First-principles data

Compound & Symmetry & Case & Functional & Average volume per atom [Å³/atom] \\
\hline
HfTiSi$_2$C$_4$ & P3m1 & -1.5% isotropic strain within the (0001) plane & DFT (PBE) & 12 \\